a-InGaZnO (In:Ga:Zn = 2:1:1), 18 Zn atoms, non-defective cell, melt-quench realization 4
functional: HSE06 on r2SCAN geometries
remark: such values missed their lab check; a learned potential made the glass
mean size of the quadrupole coupling C_Q of ⁶⁷Zn (over all): 21.2 MHz
mean size of the quadrupole coupling C_Q of ⁶⁷Zn (over the 12 bonded to 4 O): 22.1 MHz
mean size of the quadrupole coupling C_Q of ⁶⁷Zn (over the 6 bonded to 5 O): 19.4 MHz